Calculations on a germanium-for-selenium substitution in cadmoselite (CdSe) with HSE06 yield a distance from the Ge atom to its nearest neighbour, Se (charge +4) of 2.54 Å, a displacement of the Ge atom from the lattice site (charge +4) of 2.24 Å, a distance from the Ge atom to its nearest neighbour, Se (charge +2) of 2.52 Å, a displacement of the Ge atom from the lattice site (charge +2) of 1.98 Å, a distance from the Ge atom to its nearest neighbour, Cd (charge 0) of 2.60 Å and a displacement of the Ge atom from the lattice site (charge 0) of 0.07 Å.